Relaxed structures from a DFT study of interstitial Si at the C core of the 90° Shockley partial in SiC (F-43m)

They can include metastable forms and reference structures, such as a clean host or a free molecule. Learned potentials proposed many of the starting structures, and made any amorphous part.

The defect in the dipole's cell (C288Si289, charge -2), relaxed in r2SCAN:
577
Lattice="15.0888 -15.1411 0.0158 16.9147 15.1411 -0.0209 0 0 12.3218" pbc="T T T"
C 15.711 -12.935 0.015
Si 17.453 -12.287 0.014
C 12.034 -10.436 0.011
Si 13.812 -9.798 0.011
C 8.426 -7.881 0.009
C 13.815 -7.897 0.006
C 15.643 -5.371 0.004
Si 6.606 -4.691 0.009
C 27.906 -2.968 0.034
C 22.739 -2.931 -0.001
C 6.536 -2.799 0.006
C 17.534 -2.846 0.002
Si 24.529 -2.47 0.029
Si 2.897 -2.193 0.016
Si 14.028 -2.208 0.001
Si 19.329 -2.207 0
C 29.519 -0.383 -0.001
C 2.659 -0.307 0.044
C 14.278 -0.323 0.002
C 19.533 -0.321 0.003
Si 0.855 0.313 0.017
Si 21.348 0.309 0
Si 6.061 0.366 0.017
C 16.254 2.204 -0.004
C 21.558 2.199 -0.003
Si 18.05 2.844 -0.004
Si 23.381 2.836 0.039
Si 12.815 2.892 -0.005
C 18.138 4.733 -0.004
C 23.491 4.737 0.01
C 12.863 4.756 -0.002
Si 25.331 5.304 0.03
Si 14.626 5.369 -0.005
Si 19.934 5.367 0
C 14.643 7.241 -0.003
C 19.961 7.263 -0.003
Si 11.111 7.851 0.006
Si 16.407 7.879 -0.004
Si 21.751 7.902 0
C 11.098 9.709 0.023
C 16.384 9.756 -0.004
C 21.735 9.801 -0.007
Si 12.859 10.327 0.006
Si 18.142 10.406 -0.007
C 18.063 12.29 -0.007
Si 14.532 12.875 -0.007
Si 10.907 0.498 0.138
Si 8.811 0.508 1.168
C 9.414 -2.734 1.448
C 25.694 0.253 1.424
C 14.732 -10.414 1.549
C 20.03 -10.36 1.529
Si 11.076 -9.845 1.549
Si 16.497 -9.776 1.547
C 11.125 -7.898 1.545
C 16.489 -7.887 1.544
C 21.78 -7.871 1.531
Si 12.916 -7.27 1.547
Si 23.554 -7.278 1.539
Si 18.258 -7.249 1.541
C 12.965 -5.361 1.546
C 18.294 -5.367 1.541
C 23.557 -5.427 1.543
C 7.551 -5.292 1.545
Si 9.369 -4.667 1.506
Si 14.768 -4.738 1.545
Si 20.072 -4.746 1.539
C 20.158 -2.862 1.535
C 14.873 -2.844 1.548
Si 21.946 -2.264 1.539
Si 11.336 -2.159 1.526
Si 16.686 -2.207 1.542
C 22.207 -0.382 1.501
C 16.89 -0.32 1.544
Si 18.694 0.321 1.533
Si 30.262 0.293 1.548
C 3.265 2.232 1.537
C 13.633 2.211 1.537
C 18.905 2.209 1.543
C 8.443 2.323 1.465
Si 26.14 2.262 1.52
Si 15.407 2.843 1.539
Si 4.982 2.91 1.518
Si 10.193 2.948 1.521
C 15.487 4.727 1.536
C 20.814 4.735 1.547
C 26.217 4.653 1.532
C 10.216 4.796 1.532
Si 6.696 5.412 1.504
Si 11.988 5.376 1.535
Si 17.266 5.366 1.537
C 11.996 7.235 1.542
C 17.293 7.253 1.536
C 22.653 7.277 1.544
Si 13.76 7.857 1.54
Si 19.071 7.896 1.536
C 13.743 9.721 1.547
C 19.053 9.789 1.536
Si 15.49 10.379 1.538
Si 20.83 10.439 1.534
C 15.42 12.256 1.541
Si 17.149 12.923 1.534
C 16.964 14.812 1.541
C 13.055 -12.954 1.551
Si 14.81 -12.306 1.554
Si 7.542 -7.231 1.554
Si 25.314 -4.809 1.599
C 3.845 -2.807 1.559
Si 27.043 -2.331 1.578
Si 5.625 -2.139 1.57
C 27.016 -0.475 1.557
C 5.361 -0.251 1.618
C 11.748 -0.306 1.588
Si 3.504 0.347 1.572
Si 13.488 0.32 1.558
C 24.161 2.209 1.601
Si 20.73 2.835 1.554
Si 22.628 5.359 1.56
C 25.293 -2.945 1.668
Si 23.952 0.329 2.037
C 9.089 -0.276 2.892
Si 8.604 -2.106 3.021
Si 21.34 0.272 3.035
Si 7.575 2.955 3.015
C 7.578 4.81 3.039
Si 25.355 5.31 3.049
C 15.721 -12.93 3.099
Si 17.464 -12.286 3.097
C 12.046 -10.429 3.086
C 17.394 -10.4 3.088
Si 13.822 -9.792 3.086
Si 19.147 -9.756 3.08
C 8.433 -7.878 3.094
C 13.821 -7.893 3.085
C 19.134 -7.882 3.08
Si 15.603 -7.262 3.084
Si 20.899 -7.264 3.075
Si 10.229 -7.243 3.077
C 15.646 -5.37 3.083
C 20.912 -5.406 3.078
C 10.257 -5.306 3.07
Si 22.683 -4.829 3.08
Si 12.079 -4.713 3.085
Si 17.432 -4.736 3.081
Si 6.658 -4.633 3.091
C 22.689 -3.004 3.079
C 27.91 -2.936 3.113
C 12.163 -2.812 3.096
C 17.535 -2.848 3.079
C 6.659 -2.664 3.093
Si 2.891 -2.193 3.095
Si 14.018 -2.199 3.091
Si 19.329 -2.219 3.073
C 29.474 -0.36 3.1
C 2.661 -0.304 3.099
C 14.274 -0.315 3.116
C 19.533 -0.331 3.061
Si 27.684 0.247 3.096
Si 0.863 0.319 3.094
Si 10.857 0.343 3.09
Si 16.072 0.32 3.096
C 27.278 2.113 3.079
C 11.005 2.235 3.057
C 16.254 2.208 3.081
C 21.598 2.172 3.104
C 5.822 2.359 3.071
Si 12.779 2.848 3.071
Si 18.049 2.848 3.08
Si 29.029 2.812 3.059
C 12.842 4.726 3.074
C 18.139 4.739 3.077
C 23.515 4.728 3.12
Si 9.342 5.407 3.067
Si 14.615 5.353 3.076
Si 19.935 5.376 3.08
C 14.637 7.228 3.078
C 9.343 7.26 3.072
C 19.969 7.278 3.077
Si 11.117 7.85 3.083
Si 16.403 7.875 3.077
Si 21.765 7.924 3.077
C 11.113 9.701 3.099
C 16.382 9.757 3.078
C 21.766 9.843 3.073
Si 12.862 10.343 3.09
Si 18.141 10.406 3.075
C 18.059 12.292 3.075
Si 14.533 12.894 3.082
Si 24.371 -2.309 3.222
Si 6.026 0.51 3.217
Si 23.464 2.82 3.158
C 23.79 -0.487 3.782
Si 8.111 0.517 4.251
C 22.279 -0.489 4.447
C 26.822 -0.396 4.549
C 8.435 2.329 4.549
C 13.051 -12.947 4.64
Si 14.81 -12.305 4.64
C 14.733 -10.412 4.631
C 20.028 -10.356 4.631
Si 11.142 -9.795 4.624
Si 16.498 -9.776 4.629
C 11.137 -7.879 4.621
C 16.488 -7.888 4.625
C 21.781 -7.871 4.616
Si 12.93 -7.259 4.624
Si 18.258 -7.252 4.621
Si 23.553 -7.272 4.629
Si 7.54 -7.227 4.626
C 12.972 -5.359 4.621
C 18.291 -5.373 4.621
C 23.557 -5.419 4.631
C 7.551 -5.293 4.631
Si 20.066 -4.759 4.618
Si 25.322 -4.821 4.648
Si 9.366 -4.668 4.621
Si 14.775 -4.737 4.623
C 20.138 -2.887 4.618
C 3.828 -2.824 4.627
C 14.885 -2.847 4.624
C 9.407 -2.736 4.619
Si 21.913 -2.32 4.608
Si 27.007 -2.282 4.621
Si 16.698 -2.207 4.621
Si 5.591 -2.139 4.63
C 16.923 -0.321 4.622
Si 13.419 0.333 4.649
Si 18.726 0.32 4.606
Si 30.248 0.3 4.642
C 3.256 2.233 4.63
C 13.618 2.213 4.618
C 18.908 2.211 4.617
Si 15.401 2.842 4.616
Si 20.73 2.834 4.616
Si 26.349 2.802 4.604
Si 4.976 2.916 4.623
Si 10.189 2.905 4.595
C 15.482 4.726 4.616
C 20.814 4.738 4.618
C 26.274 4.711 4.607
C 10.212 4.771 4.603
Si 6.697 5.41 4.591
Si 11.983 5.366 4.615
Si 17.262 5.366 4.615
Si 22.625 5.376 4.627
C 11.995 7.226 4.618
C 17.29 7.251 4.615
C 22.65 7.287 4.621
Si 13.76 7.854 4.618
Si 19.068 7.895 4.615
C 13.745 9.719 4.62
C 19.049 9.784 4.613
Si 15.491 10.382 4.62
Si 20.823 10.433 4.611
C 15.421 12.262 4.62
Si 17.151 12.926 4.619
C 16.966 14.817 4.623
C 25.309 -2.973 4.675
Si 11.293 -2.161 4.651
C 5.185 -0.277 4.684
C 11.563 -0.274 4.696
Si 3.442 0.339 4.657
C 24.551 2.163 4.68
Si 25.054 0.262 4.873
C 7.837 -0.28 5.958
Si 8.328 -2.137 6.093
C 19.61 -0.328 6.11
Si 21.481 0.28 6.061
Si 27.596 0.254 6.117
C 21.649 2.181 6.117
C 5.875 2.263 6.147
Si 23.514 2.795 6.149
Si 7.585 2.942 6.102
C 23.522 4.717 6.15
C 7.576 4.799 6.126
Si 25.339 5.334 6.14
Si 9.342 5.394 6.144
C 15.711 -12.93 6.187
Si 17.454 -12.284 6.182
C 12.045 -10.428 6.174
C 17.391 -10.396 6.172
Si 13.825 -9.793 6.174
Si 19.143 -9.737 6.164
C 8.435 -7.876 6.168
C 13.82 -7.892 6.168
C 19.138 -7.863 6.162
Si 10.237 -7.252 6.161
Si 15.603 -7.261 6.167
Si 20.908 -7.243 6.158
C 15.647 -5.368 6.166
C 20.935 -5.371 6.161
C 10.273 -5.333 6.15
Si 22.712 -4.772 6.173
Si 6.606 -4.688 6.169
Si 12.09 -4.725 6.162
Si 17.436 -4.733 6.163
C 22.769 -2.892 6.17
C 27.892 -2.941 6.151
C 6.537 -2.797 6.169
C 12.194 -2.83 6.161
C 17.542 -2.844 6.162
Si 2.898 -2.191 6.179
Si 14.031 -2.205 6.163
Si 19.343 -2.212 6.153
C 29.399 -0.36 6.16
C 2.659 -0.305 6.205
C 14.281 -0.321 6.163
Si 0.855 0.317 6.193
Si 16.077 0.319 6.152
Si 6.064 0.367 6.18
C 16.252 2.206 6.156
C 27.253 2.155 6.167
C 11.061 2.344 6.15
Si 18.047 2.846 6.15
Si 29.036 2.807 6.168
Si 12.813 2.892 6.156
C 18.135 4.736 6.154
C 12.863 4.754 6.156
Si 14.625 5.369 6.157
Si 19.929 5.371 6.151
C 9.342 7.25 6.151
C 14.644 7.239 6.158
C 19.959 7.267 6.154
Si 11.116 7.844 6.158
Si 16.407 7.88 6.156
Si 21.747 7.913 6.153
C 11.105 9.696 6.166
C 16.386 9.757 6.156
C 21.733 9.808 6.152
Si 12.855 10.34 6.152
Si 18.144 10.408 6.155
C 18.065 12.291 6.156
Si 14.51 12.892 6.154
Si 24.554 -2.331 6.257
Si 10.906 0.498 6.3
C 25.08 -0.529 6.583
Si 8.812 0.508 7.33
C 26.551 -0.534 7.404
C 9.415 -2.734 7.61
C 8.443 2.322 7.627
C 13.023 -12.977 7.729
Si 14.786 -12.323 7.729
C 14.722 -10.425 7.715
C 20.03 -10.358 7.692
Si 11.11 -9.835 7.715
Si 16.491 -9.781 7.712
C 11.122 -7.903 7.708
C 16.488 -7.889 7.707
C 21.778 -7.867 7.696
Si 12.92 -7.273 7.709
Si 23.549 -7.275 7.707
Si 7.54 -7.227 7.711
Si 18.26 -7.246 7.704
C 12.965 -5.364 7.708
C 18.301 -5.362 7.703
C 23.553 -5.423 7.713
C 7.552 -5.292 7.705
Si 25.324 -4.858 7.739
Si 9.37 -4.666 7.668
Si 14.77 -4.739 7.707
Si 20.081 -4.732 7.701
C 3.845 -2.807 7.721
C 14.878 -2.844 7.708
C 20.172 -2.848 7.699
Si 27.013 -2.343 7.685
Si 11.337 -2.159 7.687
Si 16.695 -2.207 7.7
Si 21.958 -2.226 7.703
Si 5.625 -2.139 7.732
C 11.749 -0.306 7.749
C 16.917 -0.32 7.688
C 22.174 -0.339 7.663
Si 3.505 0.347 7.734
Si 13.49 0.321 7.718
Si 18.738 0.318 7.661
Si 30.172 0.258 7.745
C 3.266 2.233 7.701
C 13.632 2.212 7.698
C 18.923 2.207 7.678
C 24.313 2.163 7.717
Si 26.208 2.733 7.685
Si 15.407 2.844 7.698
Si 20.749 2.831 7.666
Si 4.982 2.912 7.681
Si 10.193 2.946 7.682
C 15.486 4.728 7.697
C 20.819 4.734 7.682
C 26.215 4.671 7.685
C 10.216 4.793 7.693
Si 6.694 5.414 7.668
Si 11.989 5.37 7.693
Si 17.265 5.367 7.695
Si 22.625 5.376 7.683
C 11.998 7.224 7.694
C 17.292 7.253 7.697
C 22.651 7.286 7.687
Si 13.758 7.859 7.696
Si 19.07 7.896 7.695
C 13.737 9.726 7.694
C 19.053 9.788 7.696
Si 15.485 10.384 7.692
Si 20.828 10.441 7.694
C 15.408 12.25 7.684
Si 17.132 12.927 7.691
C 16.932 14.812 7.681
C 25.321 -3.04 7.771
C 5.362 -0.251 7.778
Si 23.971 0.272 7.778
C 9.089 -0.277 9.053
C 17.392 -10.4 9.25
Si 19.146 -9.75 9.242
C 13.804 -7.919 9.248
C 19.14 -7.87 9.242
Si 15.594 -7.274 9.246
Si 10.228 -7.248 9.245
Si 20.907 -7.242 9.238
C 15.643 -5.377 9.244
C 20.933 -5.368 9.242
C 10.256 -5.311 9.231
Si 22.708 -4.764 9.25
Si 12.078 -4.717 9.247
Si 17.433 -4.735 9.242
C 27.893 -2.93 9.244
C 17.54 -2.846 9.24
Si 19.336 -2.206 9.236
Si 8.603 -2.106 9.183
C 29.436 -0.419 9.238
C 19.529 -0.32 9.217
Si 26.534 0.187 9.23
Si 0.845 0.307 9.24
Si 16.087 0.318 9.246
Si 21.322 0.318 9.2
C 27.036 2.069 9.236
C 11.006 2.234 9.218
C 16.261 2.206 9.234
C 21.587 2.209 9.226
C 5.823 2.357 9.232
Si 28.936 2.677 9.241
Si 12.78 2.848 9.233
Si 18.058 2.843 9.226
Si 23.426 2.87 9.233
Si 7.575 2.953 9.176
C 12.842 4.726 9.236
C 18.144 4.735 9.231
C 7.577 4.807 9.2
C 23.494 4.758 9.227
Si 25.323 5.326 9.238
Si 9.34 5.401 9.227
Si 14.615 5.355 9.236
Si 19.94 5.371 9.23
C 14.634 7.231 9.237
C 9.342 7.25 9.231
C 19.971 7.273 9.232
Si 11.121 7.826 9.237
Si 16.401 7.876 9.236
Si 21.765 7.923 9.233
C 11.119 9.659 9.242
C 16.377 9.754 9.234
C 21.766 9.841 9.232
Si 12.852 10.342 9.234
Si 18.136 10.405 9.234
C 18.052 12.288 9.23
Si 14.518 12.916 9.23
C 15.716 -12.938 9.258
Si 17.458 -12.289 9.258
C 11.994 -10.503 9.254
Si 13.792 -9.833 9.253
C 8.431 -7.882 9.251
Si 6.657 -4.634 9.252
C 22.761 -2.884 9.251
C 12.163 -2.814 9.256
C 6.658 -2.666 9.253
Si 24.529 -2.287 9.288
Si 2.884 -2.195 9.253
Si 14.02 -2.201 9.251
C 24.669 -0.385 9.298
C 2.655 -0.306 9.252
C 14.283 -0.316 9.272
Si 10.858 0.342 9.251
Si 6.025 0.508 9.379
Si 8.11 0.515 10.412
Si 30.214 0.254 10.724
Si 23.818 0.413 10.695
C 8.436 2.326 10.71
Si 6.694 5.408 10.75
C 13.026 -12.982 10.791
Si 14.786 -12.326 10.79
C 14.72 -10.428 10.792
C 20.027 -10.358 10.79
Si 11.102 -9.839 10.793
Si 16.488 -9.783 10.788
C 11.119 -7.907 10.782
C 16.485 -7.891 10.786
C 21.777 -7.873 10.775
Si 12.916 -7.277 10.786
Si 23.548 -7.278 10.782
Si 7.538 -7.231 10.796
Si 18.258 -7.247 10.782
C 12.966 -5.37 10.781
C 18.297 -5.363 10.782
C 23.552 -5.429 10.785
C 7.55 -5.296 10.79
Si 25.328 -4.872 10.784
Si 9.365 -4.671 10.783
Si 14.77 -4.744 10.784
Si 20.075 -4.732 10.781
C 25.337 -3.062 10.78
C 14.881 -2.851 10.783
C 3.825 -2.828 10.786
C 20.163 -2.847 10.781
C 9.406 -2.738 10.779
Si 27.041 -2.363 10.815
Si 11.293 -2.162 10.811
Si 16.694 -2.209 10.781
Si 21.948 -2.224 10.784
Si 5.588 -2.141 10.79
C 5.181 -0.279 10.843
C 16.917 -0.323 10.782
C 22.089 -0.33 10.759
Si 3.435 0.335 10.812
Si 13.424 0.332 10.807
Si 18.714 0.32 10.774
C 3.256 2.23 10.787
C 13.622 2.213 10.778
C 18.903 2.209 10.771
C 24.258 2.26 10.788
Si 26.204 2.734 10.804
Si 15.407 2.84 10.774
Si 20.713 2.843 10.773
Si 4.975 2.914 10.782
Si 10.189 2.903 10.756
C 15.486 4.725 10.776
C 20.811 4.741 10.776
C 26.211 4.667 10.786
C 10.213 4.767 10.764
Si 11.983 5.365 10.779
Si 17.267 5.362 10.774
Si 22.62 5.376 10.785
C 11.992 7.225 10.786
C 17.291 7.249 10.775
C 22.649 7.285 10.776
Si 13.756 7.856 10.777
Si 19.07 7.89 10.775
C 13.736 9.722 10.778
C 19.048 9.78 10.773
Si 15.485 10.379 10.777
Si 20.822 10.428 10.772
C 15.414 12.244 10.776
Si 17.14 12.924 10.772
C 16.97 14.811 10.772
C 11.566 -0.274 10.855
C 26.807 -0.54 10.96
Si 25.254 -0.383 12.088
C 7.835 -0.281 12.12
C 17.39 -10.399 12.329
Si 19.14 -9.741 12.322
C 19.133 -7.868 12.322
Si 10.227 -7.262 12.327
Si 15.599 -7.264 12.327
Si 20.902 -7.25 12.316
C 20.924 -5.383 12.319
C 10.27 -5.337 12.309
Si 22.695 -4.794 12.322
Si 12.086 -4.729 12.322
Si 17.431 -4.734 12.323
C 12.192 -2.833 12.321
Si 8.327 -2.138 12.254
Si 27.772 0.223 12.298
Si 16.072 0.317 12.316
C 27.271 2.095 12.28
C 5.874 2.262 12.306
C 11.063 2.344 12.311
Si 29.016 2.806 12.309
Si 7.585 2.941 12.262
C 7.576 4.797 12.285
Si 9.342 5.393 12.301
C 9.342 7.247 12.307
